DFT results

DFT (PBE) predicts that hcp elemental magnesium (space group P6_3/mmc) (2 GPa) (remark: doubtful) has a thermal expansion coefficient along the c axis at 300 K of 22.77 10⁻⁶/K. Measurements on Mg (P63/mmc) at ambient pressure find a linear thermal expansion coefficient of 26 10⁻⁶/K (along c, 293 K). DFT (PBEsol) gives ScAgO2 (space group P6_3/mmc) (remark: doubtful) a thermal expansion coefficient along the c axis at 300 K of -0.559 10⁻⁶/K. DFT (PBEsol) gives Cs2HgO2 (space group I4/mmm) (remark: doubtful) a thermal expansion coefficient along the c axis at 300 K of 1.366 10⁻⁶/K.